Computed values

Formula; Case; Theory; Remark; Quadrupole coupling C_Q of ¹⁷O [MHz]; Field-gradient asymmetry η
amorphous InGaZnO4 of low density (5.24 g/cm³); "O atom (bonded to 2 In and 2 Zn; 3.89 Å from the defect) at interstitial H (charge +1; as a hydroxyl; nearest metals In at 2.6 Å, Zn at 2.6 Å, Ga at 2.7 Å, In at 2.8 Å and Zn at 2.8 Å)"; r2SCAN; "such values missed their lab check; a learned potential made the glass"; -1.81; 0.01